Computed values

Compound & Symmetry & System & Theory & Remark & Result \\
\hline
Ti$_{2}$ZrHfO$_{8}$ & #8 & neutral O vacancy (site 2 of 8), 36-site supercell, all Δμ = 0 relative to the elemental phases & PBE & doubtful: it includes the strain energy of another functional's geometry & formation energy 5.47 eV \\
Al$_{2}$InN$_{2}$As & #156 & (11-20) facet, t$_{film}$ = 7.0 Å & PBEsol & - & electron affinity 4.56 eV \\
Ge$_{3}$Si$_{3}$N$_{8}$ & #174 & neutral interstitial H atom, 28-site supercell, all Δμ = 0 relative to the elemental phases & SevenNet-l3i5 (machine-learned potential) & - & formation energy 0.55 eV \\
ZnCdO$_{2}$ & #6 & - & PBE+D3(BJ) & - & calculated band gap 0.00 eV \\